DFT results

Q: What does DFT-r2SCAN give for a neutral Sc vacancy in Sc3Zr3FeBi2 [P-62m] (27-atom cell)?
A: The mean outward shift of the defect site's first shell of neighbours is -0.025 Å and the largest shift of a host atom is 0.411 Å.

Task: estimate the r2SCAN+D3(BJ)-ATM result for the (100) face of Rh2Sb [Pnma, No. 62] (film 5.7 angstroms in thickness).
Answer: work function 4.65 eV

Task: estimate the MACE-MPA-0 (machine-learned potential) result for P substituting for Se (site 2 of 2) in Ba5SSe4 [Immm] (1 in 20).
Answer: substitution energy 2.40 eV

Q: What does rVV10 give for Se substituting for Sb (5-fold site) in stibnite Sb2S3 [Pnma] (1 in 16)?
A: The substitution energy is 2.02 eV.

Task: estimate the BEEF-vdW result for the (110) face of Fe3PtPd2 [Pmmm, No. 47] (film 6.5 angstroms in thickness).
Answer: work function 5.03 eV

Q: What does PET-OMat-S (machine-learned potential) give for Zr6MnSi2 [P-62m]?
A: The energy of formation is -0.50 eV per atom.

Task: estimate the PET-OMat-S (machine-learned potential) result for SnGe5Se3TeS2 [Cm].
Answer: energy of formation -0.23 eV per atom

Q: What does PET-OMat-S (machine-learned potential) give for a neutral Ru vacancy defect in a sheet of Ag2RuBr6 (36-site supercell, all Δμ = 0 relative to the elemental phases)?
A: The defect formation energy is 2.08 eV.

Task: estimate the DFT-PBEsol result for CuInO3 [R3m, No. 160].
Answer: density of states within about 0.2 eV of the Fermi level 0.408 states/eV per atom

Q: What does DFT-r2SCAN give for a Zn-on-Cu substitution in Pd2Cu [I4/mmm, No. 139] (sublattice concentration 1/9)?
A: The lattice constant a is 2.751 Å, the lattice constant c is 10.98 Å, the mean distance from the doped site to its 12 nearest neighbours is 2.666 Å and the change in volume per atom is 0.330 %.

Q: What does r2SCAN+D3(BJ) give for the (110) face of Na3BrI2 [I4/mmm, No. 139] (film 15.7 angstroms in thickness) (remark: doubtful: it includes the strain energy of another functional's geometry)?
A: The surface energy is 0.20 J/m².

Q: What does DFT-r2SCAN give for the (010) face of CdHg2Zn2Se5 [Imm2, No. 44] (film 6.3 angstroms in thickness)?
A: The ionization potential is 5.50 eV.